Calculated properties

Q: What does r2SCAN+rVV10 give for Nb2BC [Cmcm]?
A: The bulk modulus is 277 GPa.

Q: What does r2SCAN give for Ti2V2Ru [I4/mmm]?
A: The bulk modulus is 148 GPa.

Q: What does r2SCAN+U give for Co2SiP4O14 [C2/c, no. 15]?
A: The bulk modulus is 73 GPa.

Q: What does r2SCAN give for PbFeCo2 [Fm-3m, no. 225]?
A: The bulk modulus is 161 GPa.